DFT results

reaction Co(tmeda)Cl2(g) + H2(g) → Co(s) + tmeda(g) + 2 HCl(g), tmeda: tetramethylethylenediamine
functional: ωB97M-V with measured sublimation enthalpies
remark: this method missed its lab check
heat of reaction at 298 K (ΔH): 1.31 eV

the reaction RuCl4(g) + 2 H2(g) → Ru(s) + 4 HCl(g)
functional: ωB97M(2) with measured sublimation enthalpies
remark: the same calculation in ωB97M-V missed its lab check
heat of reaction at 298 K (ΔH): -2.62 eV

reaction 2 WOF4(g) + 3 SiHCl3(g) + 3 H2(g) → W(s) + WO2F2(g) + 3 SiF2(g) + 9 HCl(g)
functional: ωB97M-V with measured sublimation enthalpies
remark: this method missed its lab check
heat of reaction at 298 K (ΔH): 6.30 eV

the reaction 3/2 Zn(C2H5)2(g) + 1/2 [RhCl3]2(g) → Rh(s) + 3/2 ZnCl2(g) + 3/2 C2H4(g) + 3/2 C2H6(g)
functional: ωB97M-V with measured sublimation enthalpies
remark: this method missed its lab check
heat of reaction at 298 K (ΔH): -5.04 eV

reaction 7 Al(C2H5)3(g) + TiF4(g) → Al3Ti(s) + 4 Al(C2H5)2F(g) + 13 C2H4(g) + 13/2 H2(g)
functional: ωB97M(2) with measured sublimation enthalpies and rev-vdW-DF2's formation energy of the solid
remark: the same calculation in ωB97M-V missed its lab check
heat of reaction at 298 K (ΔH): 8.63 eV

reaction TiF4(g) + 4 SiH3N(CH3)2(g) → TiSi2(s) + 4 CH3NCH2(g) + 2 SiF2(g) + 8 H2(g)
functional: CCSD(T) with measured sublimation enthalpies and rev-vdW-DF2's formation energy of the solid
heat of reaction at 298 K (ΔH): 6.10 eV

reaction Mo(N(CH3)2)4(g) + 2 SiH3N(CH3)2(g) → MoSi2(s) + 6 HN(CH3)2(g)
functional: ωB97M(2) with measured sublimation enthalpies and rev-vdW-DF2's formation energy of the solid
remark: the same calculation in ωB97M-V missed its lab check
heat of reaction at 298 K (ΔH): -3.08 eV

reaction MoO2(acac)2(g) + 7/4 CO(g) → Mo(s) + 7/4 CH3CHCHC(CH3)O(g) + 3 CO2(g), acac: acetylacetonate
functional: ωB97M(2) with measured sublimation enthalpies
remark: the same calculation in ωB97M-V missed its lab check
heat of reaction at 298 K (ΔH): 0.09 eV

reaction Pt(MeCp)(CH3)3(g) + SiH2Cl2(g) → PtSi(s) + cyclo[C(CH2)CHCHCHCH](g) + 3/2 C2H4(g) + 2 H2(g) + 2 HCl(g)
functional: ωB97M-V with measured sublimation enthalpies and rev-vdW-DF2's formation energy of the solid
remark: this method missed its lab check
heat of reaction at 298 K (ΔH): 1.00 eV

reaction Ni(iPr-dad)2(g) + Si2H6(g) → NiSi2(s) + iPr-dad(g) + CH3CHCH2(g) + CH2CCH2(g) + 2 HCN(g) + 5 H2(g), iPr-dad: 1,4-diisopropyl-1,4-diazabutadiene
functional: ωB97M-V with measured sublimation enthalpies and rev-vdW-DF2's formation energy of the solid
remark: this method missed its lab check
heat of reaction at 298 K (ΔH): 3.42 eV

reaction RuF5(g) + 9/2 SiHCl3(g) → RuSi(s) + 9/4 SiCl4(g) + 5/4 SiF4(g) + 9/2 HCl(g)
functional: ωB97M-V with measured sublimation enthalpies and rev-vdW-DF2's formation energy of the solid
remark: this method missed its lab check
heat of reaction at 298 K (ΔH): -10.13 eV

the reaction Ir(Me-amd)(CO)2(g) + SiH2Cl2(g) → IrSi(s) + 1/2 CH3CHNCH3(g) + 1/2 CH3NCCH2(g) + CH2NH(g) + 2 CO(g) + 2 HCl(g), Me-amd: N,N'-dimethylacetamidinate
functional: ωB97M-V with measured sublimation enthalpies and rev-vdW-DF2's formation energy of the solid
remark: this method missed its lab check
heat of reaction at 298 K (ΔH): 2.33 eV

reaction TiCl4(g) + 3 SiH3N(CH3)2(g) → TiSi(s) + 3 HN(CH3)2(g) + 2 SiCl2(g) + 3 H2(g)
functional: CCSD(T) with measured sublimation enthalpies and rev-vdW-DF2's formation energy of the solid
heat of reaction at 298 K (ΔH): 3.38 eV

the reaction 2 RuH2(PF3)4(g) + 3 SiH4(g) → Ru2Si3(s) + 8 PF3(g) + 8 H2(g)
functional: ωB97M-V with measured sublimation enthalpies and rev-vdW-DF2's formation energy of the solid
remark: this method missed its lab check
heat of reaction at 298 K (ΔH): 0.35 eV

reaction Ni(tmeda)Cl2(g) + 11/3 AlH3(N(CH3)3)(g) → NiAl3(s) + 2/3 AlCl3(g) + tmeda(g) + 11/3 N(CH3)3(g) + 11/2 H2(g), tmeda: tetramethylethylenediamine
functional: ωB97M-V with measured sublimation enthalpies and rev-vdW-DF2's formation energy of the solid
remark: this method missed its lab check
heat of reaction at 298 K (ΔH): -1.96 eV

reaction 3/2 [RhCl3]2(g) + 17/2 SiH3N(CH3)2(g) → Rh3Si4(s) + 17/2 HN(CH3)2(g) + 9/2 SiCl2(g) + 17/2 H2(g)
functional: CCSD(T) with measured sublimation enthalpies and rev-vdW-DF2's formation energy of the solid
heat of reaction at 298 K (ΔH): -10.63 eV